{"compound": "PbGaO(BO3)", "space_group": "Pnma, no. 62", "method": "HSE06 with spin-orbit coupling where it matters, over all directions", "CBM effective mass [mₑ]": 1.04}
{"compound": "Cs3AuGe4", "space_group": "Pmmn", "method": "HSE", "computed minimum direct energy gap [eV]": 1.42}
{"compound": "Y6TcBi2", "space_group": "P-62m, no. 189", "method": "r²SCAN", "ρ [g cm⁻³]": 6.79, "formation energy with respect to competing phases [meV atom⁻¹]": -41, "cohesion energy [eV per atom]": 4.53, "total density of states (TDOS) at E_F [per eV per atom]": 0.50}
{"compound": "Hf2CoCuSn2", "space_group": "P3m1", "method": "r²SCAN", "compression modulus [GPa]": 127}